Q: What does HSE06+D3(BJ) give for NbV₃S₈ (space group Imm2, no. 44)?
A: The magnetic moment is 0.33 μ_B/atom.

Task: estimate the GGA-PBEsol result for Fe₆IrAl (space group C2/m, no. 12).
Answer: magnetic moment 1.81 μ_B/atom

Task: estimate the OFR2 result for CoNi₂RuCu₃ (space group Imm2, no. 44).
Answer: magnetic moment 0.45 μ_B/atom

Task: estimate the optPBE-vdW result for EuPd₅ (space group Cmmm, no. 65).
Answer: magnetic moment 1.09 μ_B/atom